Within r²SCAN, HfFe2SrO6 [R3, #146] (under biaxial strain of +3% in the (0001) plane) is found to have a lattice constant a of 5.542 Å, a length of lattice vector c of 13.74 Å, a density of 6.457 g cm⁻³, an average nearest-neighbor distance of 2.033 Å, a shortest Sr nearest-neighbour distance of 2.453 Å and a maximum distance from Sr to its first-shell neighbors of 2.693 Å.

AlCuNi [F-43m, #216] was studied in PET-OMat-S (machine-learned potential) (remark: without LO-TO splitting), where its highest Γ-point phonon frequency equals 288 cm^-1.

Al2CoTi [Fm-3m, #225] was studied in r²SCAN (remark: doubtful: the cell is unstable against strain in DFT), where its elastic stiffness c11 equals 52.55 GPa, its elastic stiffness c12 equals 177.4 GPa and its elastic stiffness c44 equals 7.81 GPa.

Within WC, Hg2O [Pn-3m] (on the lattice of Ag2O) (remark: without LO-TO splitting) is found to have a highest Γ-point phonon frequency of 563 cm^-1.